| compound | space group | system | theory | remark | result |
|---|---|---|---|---|---|
| gas-phase addition pathway from MoO<sub>2</sub>Br<sub>2</sub> + HCOOH to MoO(HCOO)(OH)Br<sub>2</sub> | - | - | ωB97X-D3(BJ) | - | q(Mo) (Hirshfeld, reactant 1) 0.83 e; R_H–O (reacting bond in reactant 2) 0.97 angstrom; Mayer bond order of the second reactant's reacting hydrogen–oxygen bond 0.95 |
| zircon-type hafnium silicate | - | N–vacancy complex (N<sub>O</sub>–Va<sub>O</sub>), charge +3 | DFT (r2SCAN) | such values missed their lab check | O 1s E<sub>B</sub>(defective) − E<sub>B</sub>(pristine) in the initial-state picture for an atom 3.1 Å from the defect centre 1.33 eV; O 1s E<sub>B</sub>(defective) − E<sub>B</sub>(pristine) in the initial-state picture for an atom 3.2 Å from the defect centre 0.90 eV; O 1s E<sub>B</sub>(defective) − E<sub>B</sub>(pristine) in the initial-state picture for an atom 3.3 Å from the defect centre 1.11 eV; initial-state Si 2p core-level binding-energy shift relative to the perfect crystal (single atom 3.5 Å from the defect center, lower value of the 2 inequivalent sites at that distance) 1.16 eV; Si 2p BE(defective) − BE(pristine), initial state only, single atom, higher-valued of 2 kinds of site at 3.5 Å from the defect centre 1.31 eV; mean initial-state O 1s binding energy shift of 2 atoms at 3.7 Å from the defect centre, relative to the pristine crystal 0.58 eV |
| 4H-silicon carbide | - | Ga–Mg complex (Ga<sub>Si</sub>–Mg<sub>Si</sub>), 4H polytype, charge -1, spin 1, on the hexagonal site of Si and the quasi-cubic site of Si, about C1 symmetry, nucleus: Ga with 4 C at 1.98 to 1.99 Å, part of the defect, 1.98 Å from the atom with the most spin | r2SCAN on HSE06 geometries | the ground state is unsure | nuclear quadrupole coupling constant (NQCC) of gallium-69 7.28 MHz; net unpaired spin inside the atomic Voronoi polyhedron 0.003 electrons |
| AlN:C (P63mc, [C] = 1.3×10²¹ cm⁻³, 2.78% of Al sites) | - | periodic array of neutral dopants, at the undoped r2SCAN lattice, site symmetry m, no spin-orbit coupling | TASK on r2SCAN geometries | not checked against measurements; one dopant per cell can't show mixed charge states | number of free carriers per dopant atom in the host bands 0.00 |
| O-precovered Ru(0001) (0.25 ML, hcp sites, 2×2) | - | N atom (bonded to 2 C and Si, and to Ru of the surface; one of 2 alike) of intact adsorbed SiH2(NMe2)2, coverage 0.99 per nm² | RPBE ΔSCF on r2SCAN+rVV10 geometries | its lab check passed, but had no case like this; at best metastable, as a reacted form is lower; a bond of the surface opens | N 1s binding energy (referenced to the Fermi level, calibrated to one measured line) 398.11 eV |
| subsurface interstitial S under the Pt(111) surface | - | 2.1 S atoms/nm², most stable site 2.15 to 4.3 Å deep | r2SCAN+rVV10 on rescaled rev-vdW-DF2 geometries | the same calculation in rev-vdW-DF2 missed its lab check on pure metals; in this small cell a structure with slid planes lies lower | absorption energy E<sub>abs</sub> (S from gaseous H<sub>2</sub>S minus H<sub>2</sub>, negative values exothermic) 2.33 eV; energy relative to adsorbed S 4.49 eV |
| carbon | Fd-3m | cleavage along a (111) plane decorated with H interstitials, 36.48 H per nm² or 2 per primitive cell of the plane, neutral cell, cut between atomic planes 1.54 Å apart | DFT (r2SCAN) | not checked against measurements; the guests by themselves already part the crystal | change in unrelaxed cleavage energy per H atom with respect to the pristine crystal -1.95 eV; maximum traction under rigid separation 0.50 GPa; relative change in cohesive strength (peak traction) vs. the pure crystal -99.5 % |
| HfZrO4 | Pc | S on O's site, on the O site with 2 Hf + 1 Zr neighbours at a mean 2.11 Å, net spin 1 μB at charge +3 and 0 μB at charge +2, in a metastable form at charge +3 | DFT (r2SCAN) | one charge is never the lowest (negative U); one charge would lose its carrier to a band | ΔQ in the one-dimensional configuration coordinate diagram (+3/+2) 2.60 amu^½ Å; largest shift in atomic position between the relaxed +3 and +2 charge states 0.23 angstrom |
| reaction Al(N(CH3)2)3* → Al(N(CH3)2)2* + N(CH3)2* on Al/Ni-terminated NiAl(110) precovered with 21.9 Ni per nm² | - | 1.64 nm² cell | harmonic transition-state theory on optB88-vdW//rev-vdW-DF2 | the same calculation in rev-vdW-DF2 missed its lab check on clean surfaces' barriers; the program warned about an electronic state; may be too fast, as any rise to the separated fragments isn't counted | base-10 logarithm of the forward reaction rate constant in s⁻¹ at 200 °C 8.3; base-10 logarithm of the forward reaction rate constant in s⁻¹ at 300 °C 9.2; base-10 logarithm of the forward reaction rate constant in s⁻¹ at 400 °C 9.9; log10 of the reaction probability per gas-surface collision at 300 °C 0.0 |
| tantalum nitride | P-6m2 | decohesion at a (10-10) layer of sulfur atoms substituting for nitrogen, WC-type structure, 2.95 S per nm² or 1 per 4 primitive cells of the plane, neutral cell, cut between atomic planes 1.70 Å apart, with N outermost on one side and Ta on the other | DFT (r2SCAN) | r2SCAN probably overstates the clean faces' magnetism | rigid-body separation energy E<sub>sep</sub> at a crack opening of 0.25 Å 0.644 J m-2; rigid-body separation energy E<sub>sep</sub> at a crack opening of 0.45 Å 1.679 J m-2; rigid-body separation energy E<sub>sep</sub> at a crack opening of 0.55 Å 2.250 J m-2; rigid-body separation energy E<sub>sep</sub> at a crack opening of 0.65 Å 2.822 J m-2; rigid-body separation energy E<sub>sep</sub> at a crack opening of 0.9 Å 4.100 J m-2; rigid-body separation energy E<sub>sep</sub> at a crack opening of 1.4 Å 5.224 J m-2 |
| hydroxylated rutile SnO<sub>2</sub>(110), 4.7 OH_t and 4.7 OH_b per nm² | - | surface O atom (bonded to 2 Sn, and to In of the adsorbate; 0.7 Å below the adsorbate-free surface's top heavy atom) beside the adsorbed product of the step O-H* + InMe3 → O-InMe2* + CH4, coverage 0.78 per nm² | HSE06 ΔSCF on r2SCAN+rVV10 geometries | its lab check passed, but had no case like this; the product may have lower forms | O 1s core ionization energy (relative to the vacuum level of the surface with no adsorbate, calibrated using one experimental peak) 535.85 eV; oxygen 1s core-electron binding energy shift (ΔCEBE) from the same level in the substrate -0.19 eV |
| alpha-quartz silica | P3<sub>2</sub>21 | substitutional Cd on the Si site (Cd<sub>Si</sub>), charge +2, spin 2, about C2 symmetry, nucleus: Si with 4 O at 1.58 to 1.68 Å, 1.68 Å from the atom with the most spin, mean of 4 alike | hybrid DFT (HSE06) | a lower, rearranged state exists; the ground state is unsure; the isotropic part lacks core polarization | ²⁹Si principal hyperfine coupling constant (smallest in magnitude) 7.89 MHz; ²⁹Si hyperfine parameter A<sub>2</sub> (principal values ordered by magnitude) 8.40 MHz; largest-magnitude principal value of the ²⁹Si hyperfine tensor 8.82 MHz |